Computed values

compound & system & theory & remark & result \\
\hline
O_i near the a-Al$_{2}$O$_{3}$/a-InGaZnO$_{4}$ interface & 0.5 Å into the amorphous InGaZnO4 from interface 2, bonded to 1 O + 1 Zn at charge +2, bonded to 1 Al + 2 In + 1 Zn at charge -2 & HSE & one site in one model; the glass itself may hold the carrier; not converged with the cell's size; this method missed its lab check & ε(+2/+1) − E$_{VBM}$, a-InGaZnO$_{4}$ 0.65 eV; E$_{c}$ − E(+2/+1), amorphous InGaZnO$_{4}$ 1.97 eV; ε(+2/+1) − E$_{VBM}$, a-Al$_{2}$O$_{3}$ 0.53 eV; E$_{c}$ − E(+2/+1), amorphous Al$_{2}$O$_{3}$ 4.91 eV \\
O vacancy with added NH near the a-SiO$_{2}$/a-InGaZnO$_{4}$ interface & 3.3 Å into the amorphous InGaZnO4 from interface 1 & TASK & one site in one model; a metastable level in HSE06; the glass itself may hold the carrier; the passivant doesn't stay bonded at the defect; includes a wider rearrangement of the stack; an unsure charge correction; its depth differs with its charge; the same calculation in HSE06 missed its lab check & ε(+6/+5) − E$_{VBM}$, a-InGaZnO$_{4}$ 0.17 eV; ε(+5/+4) − E$_{VBM}$, a-InGaZnO$_{4}$ 0.01 eV \\
substitutional carbon (C_O) with additional fluorine near the a-HfO$_{2}$/a-InGaZnO$_{4}$ heterointerface & 0.9 Å into the amorphous InGaZnO4 from interface 1 & HSE & one site in one model; one charge is only metastable; includes a wider rearrangement of the stack; this method missed its lab check & ε(+1/0) − E$_{VBM}$, a-InGaZnO$_{4}$ 4.81 eV; ε(+1/-1) − E$_{VBM}$, a-InGaZnO$_{4}$ 4.09 eV \\